Simulation summary

ordered BeCdS1.5Te0.5 (space group R3m)
functional: DFT (LDA)
computed lowest direct band-gap energy E_dir: 0.923 eV

Cl6 Ge1 K2 (space group I4/m), +1.5% shear strain between [100] and [001]
functional: GW (G0W0@PBEsol)
computed lowest direct band-gap energy E_dir: 4.585 eV